Simulation summary

Cs2Th(PO4)2 [I41/amd] by r2SCAN meta-GGA -> hole mass (in the ab plane) 1.9 m_e, hole mass (along c) 15 m_e
MnSc₆O₁₂ [R-3] by r²SCAN+U -> hole mass (in the ab plane) 4.5 m_e, hole mass (along c) 3.3 m_e
KMgAuTe₂ [Cmme] by r²SCAN+rVV10 -> hole mass (along c) 0.86 m_e, hole mass (along b) 1.3 m_e, hole mass (along a) 1.8 m_e
Nd₃FeGaSe₇ [P6₃] by r2SCAN meta-GGA -> hole mass (in the ab plane) 9.9 m_e, hole mass (along c) 1.7 m_e
CaAg₅F₈ [I-4] by r2SCAN meta-GGA -> hole mass (in the ab plane) 7.2 m_e
C12H22B12Cl12N4 [P-1] by r²SCAN+rVV10 -> hole mass (at 23° from [11−1]) 4.7 m_e, hole mass (at 8° from [011]) 7.4 m_e, hole mass (at 19° from [101]) 10 m_e
SrSO₃ [P2₁/m] by r2SCAN meta-GGA -> hole mass (at 19° from [10−1]) 1.8 m_e, hole mass (along [101]) 2.6 m_e, hole mass (along b) 7.1 m_e
Ag(O₂)F [C222₁] by r2SCAN meta-GGA -> hole mass (along a) 4.2 m_e, hole mass (along c) 4.8 m_e, hole mass (along b) 25 m_e
ordered Rb₀.₃₇₅K₀.₆₂₅Cl [R-3m] by r²SCAN+rVV10 -> hole mass (in the ab plane) 3.7 m_e, hole mass (along c) 3.8 m_e
Pb2(IO3)(PO4) [P21/c] by r2SCAN meta-GGA -> hole mass (at 6° from a) 2.3 m_e, hole mass (along b) 4.6 m_e, hole mass (at 6° from the normal to the ab plane) 17 m_e
MgFeV(P₂O₇)₂ [P1] by r²SCAN+U -> hole mass (at 7° from a) 9.2 m_e, hole mass (at 15° from [11−1]) 29 m_e
KYSe₂ [R-3m] by r²SCAN+rVV10 -> hole mass (in the ab plane) 0.52 m_e, hole mass (along c) 3.0 m_e